First-principles data

Hf₀.₅Zr₀.₅O₂ (polar orthorhombic, No. 29) doped with Y and Ta on 6.25% and 6.25% of the cation sites respectively, (001) film, equibiaxial strain +2%, one SQS realization (Hf₁₄Zr₁₄Y₂Ta₂O₆₄), lowest unconstrained path found for polarization switching in 32 f.u. | r²SCAN+rVV10 | volume per cation at the transition state: 34.89 Å³ | computed band gap E_g (at the transition state): 4.28 eV
amorphous form of Ga₂O₃, Ga atom (bonded to 4 O; 3.93 Å from the defect) at an O vacancy with one H 2.6 Å away (charge -1; as H on metal; the missing O was bonded to 4 Ga; the metals nearest to the vacant site are Ga at 1.5 Å, Ga at 1.8 Å, Ga at 2.3 Å, Ga at 2.3 Å and Ga at 3.3 Å) | DFT-r2SCAN (remark: not checked against measurements; a learned potential made the glass; metals trap two of the electrons; without the cell's charged background, about 0.2 eV higher per unit of positive charge; with the core hole its sign may differ) | initial-state contribution to the Ga 1s binding energy shift from the average over Ga atoms in the defect-free film: 0.00 eV | initial-state Ga 1s core-level binding energy shift relative to the same atom in the defect-free structure: -0.26 eV
amorphous In-Ga-Zn oxide (In:Ga:Zn = 5:1:3), Zn atom (bonded to 4 O; 2.05 Å from the defect) at an O vacancy (charge +2; the missing O was bonded to 1 In, 1 Ga and 1 Zn; nearest metals Ga at 1.8 Å, Zn at 2.1 Å, In at 2.4 Å, Zn at 3.3 Å and In at 3.4 Å) | DFT-r2SCAN (remark: such values missed their lab check; a learned potential made the glass) | ⁶⁷Zn C_Q: 44.8 MHz | quadrupolar asymmetry: 0.82
4H-SiC(0001), with one H on each top Si atom, band of the umbrella of CH3 bonded to N (mixed with the antisymmetric deformation of CH3 bonded to N; 6 modes per cell) at the reacting site after the step Si-H* + Hf(NMe2)4 → Si-Hf(NMe2)3* + HNMe2, 1.0 nm² cell | r²SCAN+rVV10 (remark: not checked against measurements; the product may have lower forms) | absolute IR intensity A per cell (E-field perpendicular to the surface): 0.2 km/mol
formation of 2 N* from surface-bound N₂ on the (101̄5) facet of Ru with NH already adsorbed at an areal density of 8.9 nm⁻², slab area 1.35 × 10⁻¹⁴ cm² per cell | harmonic transition-state theory on r²SCAN+rVV10//rev-vdW-DF2 (remark: the same calculation in rev-vdW-DF2 missed its lab check on clean surfaces' barriers; the barrier may be too high, as the path starts above the reactants' lowest state) | base-10 logarithm of the forward reaction rate constant in s⁻¹ at 200 °C: 1.5 | base-10 logarithm of the forward reaction rate constant in s⁻¹ at 300 °C: 3.3 | base-10 logarithm of the forward reaction rate constant in s⁻¹ at 400 °C: 4.5 | log10 of the unblocked reaction probability per gas-surface encounter at 300 °C (no blocking by the layer): -10.2
GaAlAs₂ in the P-4m2 structure with 6.25% substitution of Ga by Si (6.8×10²⁰ cm⁻³), non-SOC calculation, ordered alloy host at its undoped r2SCAN lattice constants, periodic neutral impurity array | TASK on r²SCAN geometries (remark: the same calculation in HSE06 missed its lab check; the sampled k-points may miss some valleys) | Fermi level relative to the valence band maximum: 2.377 eV | optical effective mass of the conduction electrons: 0.349 m₀ | ω_p (unscreened): 1.64 eV
a Ga vacancy near the interface of pseudomorphic Al0.25Ga0.75N on GaN(0001), 1.6 Å into the Al0.25Ga0.75N from interface 1, the Ga face, (0001), of GaN against Al0.25Ga0.75N, at a site bonded to 4 N | DFT-HSE06 (remark: one site in one model; the defect moves or rebonds away from this site; this method missed its lab check) | effective Hubbard correlation energy U of the defect at charge +3: 1.01 eV
gaseous Ta2(OiPr)8(OMe)2 in the saturated vapor over solid Ta2(OiPr)8(OMe)2, molecular solid, P1̄, 1 f.u. per primitive cell | r²SCAN+rVV10//rev-vdW-DF2 (remark: the same calculation in rev-vdW-DF2 missed its lab check on differences between like compounds; melting and decomposition are ignored; a very soft mode may overstate the entropy and pressure) | mole fraction in the saturated vapor at a total pressure of 1 Torr: 0.11